Computed values

According to GGA-PBEsol, randomly placed interstitial C atoms in NiAl (space group Pm-3m) (6.1 per 100 lattice sites, begun on the site that a learned potential chose) (remark: the interstitials may not be on their most stable site; many interstitials left their starting site) has an atomic RMSD from ideal lattice sites of 0.19 Å, a largest principal strain against the perfect crystal at equal volume (in any cell, uncertain by up to 2 points) of 2.2 %, an average number of Al neighbors per interstitial atom of 3.9 and an average number of Ni neighbors per interstitial atom of 2.1. At the r2SCAN-D4//PBE0-D3(BJ) level, the gas-phase reaction InMe2(OiPr) → InHMe2 + Me2CO (remark: not checked against measurements) shows a reaction enthalpy change, ΔH$_{rxn}$ (298 K) of 95.7 kJ mol⁻¹. According to PBEsol on HSE06 geometries, a nearest-neighbor O$_{i}$–Al$_{Zn}$ pair in monoclinic InGaZnO$_4$ (space group P2/m) (Ga and Zn ordered in rows, charge 0, spin 1/2, about C1 symmetry, nucleus: In with 6 O at 2.16 to 2.23 Å, 3.44 Å from the atom with the most spin) (remark: this charge is never the stable one; the isotropic part lacks core polarization) has a Fermi contact hyperfine parameter a of ¹¹⁵In of 2.29 MHz and a ¹¹⁵In dipolar hyperfine coupling T (A∥ = A$_{iso}$ + 2T) of 0.32 MHz. At the LDA on rescaled PBEsol geometries level, the [1$\bar{1}$1] step on the (110) surface of WSi$_2$ (C11b structure, unreconstructed, one layer high, from the vicinal (2 1 -1) surface with terraces 5.9 Å wide, second lowest-energy edge termination in PBEsol at midway chemical potentials, whose least coordinated atom is Si with 5 neighbours, with 1 more Si atom per period than the crystal and its terraces would have) (remark: such dipoles came out smaller than the few measured ones) shows a step dipole moment per repeat unit (positive when it reduces the work function) of -0.502 D.